Computed values

Formula  System  Method  Result
initial complex formed between RhCl(CO)<sub>2</sub> and PH<sub>3</sub> in the gas phase before protolytic cleavage to Rh(PH<sub>2</sub>)(CO)<sub>2</sub> and HCl  singlet  ωB97X-D3(BJ)  S<sub>rel</sub> (298 K, 1 bar, separated reactants as zero) -154.5 J/(mol K); total Hirshfeld charge of the reactant 1 fragment -0.23 e
the product complex of the gas-phase ligand exchange MoO(CH3)2Cl2 + Al(CH3)3 → MoO(CH3)3Cl + Al(CH3)2Cl  singlet  ωB97X-D3(BJ) (ωB97X-V for some structures)  S<sub>rel</sub> (298 K, 1 bar, separated reactants as zero) -190.9 J/(mol K)